First-principles data

## amorphous InGaZnO4 with 0.9 oxygen atoms per nm² of its clean surface exchanged for fluorine at 2 F per O, surface unit cell of 1.16 nm²
r2SCAN+rVV10 results
remark: one patch of a glass that a learned potential made
E_vac(modified) − E_vac(unmodified), each relative to the potential deep in the slab: -0.39 eV

## OH-terminated amorphous SiO2 (4.1 OH nm⁻²), (cyclopentadienyl)tris(dimethylamido)hafnium adsorbed on a full inhibitor layer of 2,2,6,6-tetramethyl-3,5-heptanedione (enol) (bound by Hthd + OH* → C11H19O2* + H2O; 1.4 per nm²), less one molecule per cell,, 1.45 nm² surface unit cell
r2SCAN+rVV10 results
remark: not checked against measurements; one patch of a glass that a learned potential made; the slab has a lower form
adsorption energy for molecular (undissociated) adsorption, negative if favorable: -1.05 eV